DFT results

With DD-PBE0 on HSE06 geometries, we obtain for F at an interstitial site paired with a F-for-O substitution in baddeleyite (ZrO2) (charge +1, spin 1/2, on the O site with 3 Zr at a mean 2.09 Å, about C1 symmetry, nucleus: Zr with 7 O at 2.05 to 2.27 Å, 3.53 Å from the atom with the most spin) (remark: the isotropic part is numerically unsure by about 3 MHz; the isotropic part lacks core polarization) an isotropic ⁹¹Zr hyperfine coupling a of 1.60 MHz.